Task: estimate the r2SCAN result for URhGa5 [P4/mmm].
Answer: frequency of the lowest Γ-point optical mode (negative values denote imaginary frequencies) 99.98 cm-1

Task: estimate the MACE-MPA-0 (machine-learned potential) result for ordered ZnSe₀.₂Te₀.₈ [I4̄m2].
Answer: frequency of the lowest Γ-point optical mode (negative values denote imaginary frequencies) 41.61 cm-1